DFT results

reaction Ru(dmpd)2* → Ru(CH3C(CH2)CHC(CH2)CH2)(dmpd)* + H* on Ru(10-15) precovered with 1.2 dmpd per nm², 1.69 nm² cell, dmpd: 2,4-dimethylpentadienyl | r²SCAN+rVV10//rev-vdW-DF2 (remark: the same calculation in rev-vdW-DF2 missed its lab check on clean surfaces' barriers; an adsorbed state may be short-lived) | activation energy from the adsorbed reactant 0.27 eV
the reaction HfCp2Cl* → HfCpCl* + (Cp)* on Hf/N-terminated HfN(100) | optB88-vdW//rev-vdW-DF2 (remark: the same calculation in rev-vdW-DF2 missed its lab check) | activation energy from the adsorbed reactant 0.06 eV
decomposition of adsorbed Al(CH3)3 to adsorbed Al(CH3)2 and adsorbed CH3 on Mo(110) with 5.3 preadsorbed I atoms per nm², supercell area of 1.12 nm² | RPBE//rev-vdW-DF2 (remark: getting through the layer probably has a higher barrier; DFT didn't follow the whole path; the reactant is unbound in this method, so this means little) | activation energy from the adsorbed reactant 1.29 eV
the reaction N2H4* → 2 NH2* on Ir(111) precovered with 1.9 acac per nm², 1.61 nm² cell, acac: acetylacetonate | rev-vdW-DF2 (remark: this method missed its lab check on clean surfaces' barriers) | activation energy from the adsorbed reactant 0.18 eV | Ea of the reverse step, with the products adsorbed apart as the reference 1.17 eV
the reaction AlH3(N(CH3)3)* → AlH3* + N(CH3)3* on Al-terminated θ-CuAl2(001) precovered with 0.5 iPr-amd per nm², 1.83 nm² cell, iPr-amd: N,N'-diisopropylacetamidinate | RPBE//rev-vdW-DF2 (remark: only an estimate, as no saddle converged) | activation energy from the adsorbed reactant 0.78 eV | transition-state level on the energy profile, with the gas-phase reactant as zero -0.08 eV
elementary step Ti(CH3)Cl3* → Ti(CH3)Cl2* + Cl* on the Si termination of C54-TiSi2(111) at 8.8 nm⁻² Si precoverage, supercell area of 1.36 nm² | RPBE//rev-vdW-DF2 (remark: the reactant is unbound in this method, so this means little) | activation energy from the adsorbed reactant 0.39 eV
cleavage of Si(CH3)3(N(C(CH3)(NCH3))(CH3))* into N,N'-dimethylacetamidinate (Me-amd*) and Si(CH3)3* on Co(0001), Me-amd: N,N'-dimethylacetamidinate | rev-vdW-DF2 (remark: this method missed its lab check) | activation energy from the adsorbed reactant 0.93 eV | transition-state level on the energy profile, with the gas-phase reactant as zero -0.46 eV
the reaction Ru(C6H6)(chd)* → Ru(C6H6)* + chd* on Al/Ru-terminated RuAl(110), chd: 1,3-cyclohexadiene | rev-vdW-DF2 (remark: this method missed its lab check; the path may rise further; only an estimate, as no saddle converged) | activation energy from the adsorbed reactant 1.39 eV | transition-state level on the energy profile, with the gas-phase reactant as zero 0.28 eV
AlI3* → AlI2* + I* on Al/Co-terminated CoAl(110) with 6.6 preadsorbed CO per nm², supercell area of 0.91 nm² | RPBE//rev-vdW-DF2 (remark: the saddle has no imaginary mode on a rigid slab; the layer rearranges into a higher form than its reference, and a lower one may exist; the reactant is unbound in this method, so this means little) | activation energy from the adsorbed reactant 1.20 eV
reaction ScCp2Cl* → ScCpCl* + (Cp)* on Al/Sc-terminated Al3Sc(111) precovered with 3.4 CH3CH(CH2)CH3 per nm², supercell area of 2.03 nm² | optB88-vdW//rev-vdW-DF2 (remark: the same calculation in rev-vdW-DF2 missed its lab check on clean surfaces' barriers; DFT didn't follow the whole path) | activation energy from the adsorbed reactant 2.61 eV | transition-state level on the energy profile, with the gas-phase reactant as zero 1.82 eV
the reaction Ta((CH3)3CN)(N(CH3)2)3(NH)* → Ta((CH3)3CN)(N(CH3)2)2(NH)* + N(CH3)2* on N-terminated ε-TaN(10-11) | optB88-vdW//rev-vdW-DF2 (remark: the same calculation in rev-vdW-DF2 missed its lab check) | activation energy from the adsorbed reactant 0.71 eV
Al(CH3)2Cl(a) → Al(CH3)2(a) + Cl(a) on Al-terminated Al3Ti(110) predosed to a coverage of 8.6 Br atoms/nm², supercell area of 1.4 nm² | r²SCAN+rVV10//rev-vdW-DF2 (remark: the same calculation in rev-vdW-DF2 missed its lab check on clean surfaces' barriers; the surface itself rearranges; the layer rearranges into a lower form than its reference; the layer has a lower arrangement that the search missed; counts from the reactant's rearranged layer; the top may be too high, as its layer is in a higher form than the reactant's; may include a further rebuilding of the surface) | activation energy from the adsorbed reactant 1.47 eV
the reaction AlH(CH3)2* → AlH(CH3)* + CH3* on Al/Ni-terminated NiAl(110) precovered with 2.4 (Cp) per nm², 1.64 nm² cell | r²SCAN+rVV10//rev-vdW-DF2 (remark: the same calculation in rev-vdW-DF2 missed its lab check on clean surfaces' barriers; the layer rearranges into a higher form than its reference, and a lower one may exist; the search may have missed a lower arrangement of the layer) | activation energy from the adsorbed reactant 0.64 eV
1,5-cyclooctadiene ligand loss from PtO(cod)* on Pt(111), leaving PtO* and cod* on the surface, cod: 1,5-cyclooctadiene | optB88-vdW//rev-vdW-DF2 (remark: the same calculation in rev-vdW-DF2 missed its lab check; a much lower path may exist; DFT didn't follow the whole path) | activation energy from the adsorbed reactant 1.77 eV
the reaction RhCp(CO)2* → Rh(cyclo[CCHCHCHCH])(CO)2* + H* on Rh(211) precovered with 7.3 CO per nm², 1.78 nm² cell | optB88-vdW//rev-vdW-DF2 (remark: the same calculation in rev-vdW-DF2 missed its lab check on clean surfaces' barriers; the barrier may be too high, as the path starts above the reactants' lowest state) | activation energy from the adsorbed reactant 1.10 eV | transition-state level on the energy profile, with the gas-phase reactant as zero -2.31 eV
SiHI2(a) → SiI2(a) + H(a) on Si-terminated Mo3Si(110) predosed to a coverage of 14.8 N atoms/nm², supercell area of 1.35 nm² | optB88-vdW//rev-vdW-DF2 (remark: the same calculation in rev-vdW-DF2 missed its lab check on clean surfaces' barriers; the surface itself rearranges; the layer rearranges into a lower form than its reference; the layer has a lower arrangement that the search missed; counts from the reactant's rearranged layer; the top may be too high, as its layer is in a higher form than the reactant's; may include a further rebuilding of the surface; the top lies below the separated reactants or products) | activation energy from the adsorbed reactant 0.29 eV
elementary step MoP(PF3)* → MoP* + PF3* on the Mo/N termination of β-Mo2N(001) | rev-vdW-DF2 (remark: this method missed its lab check; an earlier saddle may be higher; further bonds break past the saddle) | activation energy from the adsorbed reactant 0.50 eV
dissociation step H2(ad) → 2 H(ad) on tetragonal WSi2(112) with Si termination and 9.6 × 10¹⁴ preadsorbed H atoms per cm², supercell area of 1.24 nm² | RPBE//rev-vdW-DF2 | activation energy from the adsorbed reactant 1.48 eV | transition-state level on the energy profile, with the gas-phase reactant as zero 1.51 eV | change in apparent activation energy relative to the clean surface, both measured from the gas phase 0.76 eV
reaction Ti(CH3)Cp2* → TiCp2* + CH3* on Si/Ti-terminated Ti5Si3(0001) | optB88-vdW//rev-vdW-DF2 (remark: the same calculation in rev-vdW-DF2 missed its lab check; the program warned about an electronic state; an adsorbate's ring lies on the surface, and has nearly left its metal) | activation energy from the adsorbed reactant 0.60 eV
reaction Co(iPr-dad)2* → Co(CH3CH(CH3)NCHCNCH(CH3)CH3)(iPr-dad)* + H* on Co/Si-terminated CoSi(100) precovered with 0.6 iPr-dad per nm², 1.56 nm² cell, iPr-dad: 1,4-diisopropyl-1,4-diazabutadiene | RPBE//rev-vdW-DF2 (remark: the reactant is unbound in this method, so this means little) | activation energy from the adsorbed reactant 0.47 eV
reaction CHNH2* → CNH2* + H* on Al-terminated D023-ZrAl3(110) | RPBE//rev-vdW-DF2 | activation energy from the adsorbed reactant 0.97 eV
cyclo[CH2CH2CH2CH2CH](a) → cyclo[CH2CH2CH2CHCH](a) + H(a) step on a Ni2Al3(10-11) slab with Al termination | optB88-vdW//rev-vdW-DF2 (remark: the same calculation in rev-vdW-DF2 missed its lab check) | activation energy from the adsorbed reactant 1.06 eV
Mo(C6H6)(a) → Mo(a) + C6H6(a) on the Mo5Si3(110) surface terminated by Si | optB88-vdW//rev-vdW-DF2 (remark: the same calculation in rev-vdW-DF2 missed its lab check; only an estimate, as no saddle converged; the top lies below the separated reactants or products) | activation energy from the adsorbed reactant 2.36 eV
dissociation of adsorbed SiHCl3 into SiHCl2* and Cl* on Si-terminated CoSi2(111) bearing 1.8 PF3 per nm², supercell area of 1.12 nm² | RPBE//rev-vdW-DF2 (remark: the reactant is unbound in this method, so this means little) | activation energy from the adsorbed reactant 1.50 eV